Computed values

When Ge2 Zr1 [Fddd, no. 70] is calculated with r2SCAN, the mean Bader charge (Zr) is 1.40 e and the mean Bader charge (Ge) is -0.70 e.
We ran r²SCAN+rVV10 shifted to the HSE06 gap on Rb2Mn2C12O12·2H2O [P21/c] and found that its refractive index at 589 nm (along b) is 1.76, its refractive index at 589 nm (at 10° from c) is 1.79 and its refractive index at 589 nm (nearly perpendicular to the bc plane) is 1.83.
When Mg4TiRh5 [P4/mmm] is calculated with r2SCAN, the mean Bader charge (Mg) is 1.58 e, the mean Bader charge (Ti) is 1.53 e and the mean Bader charge (Rh) is -1.57 e.
We ran r²SCAN+rVV10 on Cs2YPuS4 [P2/m] and found that its nearest neighbours (Y–S) is 2.77 Å, its nearest neighbours (Pu–S) is 2.81 Å and its nearest neighbours (Cs–S) is 3.45 Å.
When Cr3 Li3 O8 Si1 [R-3m, no. 166] is calculated with r²SCAN+U shifted to the HSE06 gap, the refractive index at long wavelengths is 1.93, the electronic permittivity is 3.73, the refractive index at 589 nm is 1.96, the birefringence at long wavelengths is 0.174, the birefringence at 589 nm is 0.190 and the Abbe number is 39.
We ran r²SCAN with spin–orbit coupling on Cs1 Sc1 Te2 [R-3m, no. 166] and found that its valence spin splitting is 0.00 meV, its valence spin splitting coefficient α is 0.00 eV Å, its conduction spin splitting is 0.00 meV and its conduction spin splitting coefficient α is 0.00 eV Å.
We ran r²SCAN+U on Fe1 Mn2 O6 Re1 [P21/c, no. 14] and found that its mean Bader charge (Mn) is 1.56 e, its mean Bader charge (Fe) is 1.54 e, its mean Bader charge (Re) is 2.78 e and its mean Bader charge (O) is -1.24 e.
When Ca2 Mo3 O8 [P-1, no. 2] is calculated with r²SCAN+U, the energy above hull is 46 meV/atom and the density is 4.72 g/cm³.
We ran r²SCAN+rVV10 on KMgAsO4·6H2O [Pmn21] and found that its mean Bader basin volume (K) is 22.2 Å³, its mean Bader basin volume (Mg) is 4.7 Å³, its mean Bader basin volume (H) is 1.8 Å³, its mean Bader basin volume (As) is 8.0 Å³ and its mean Bader basin volume (O) is 18.2 Å³.
When Pd1 S5 Ta2 [C2/m, no. 12] is calculated with r2SCAN, the formation energy is -1.02 eV/atom.
We ran r²SCAN+U on Na2MgFeF7 [Imma] and found that its energy above hull is 2 meV/atom and its density is 3.15 g/cm³.
When Cd1 O6 Pb1 Te1 [P-31c, no. 163] is calculated with r2SCAN, the mean electron effective mass is 0.24 m_e.